First-principles data

With r2SCAN+U, we obtain for TiV19O20 [#2] a net magnetic moment μ of 0.03 μB/atom.
With r2SCAN, we obtain for Sc3Ni13B2 [P6/mmm] (remark: the magnetic order is undecided) a net magnetic moment μ of 0.00 μB/atom.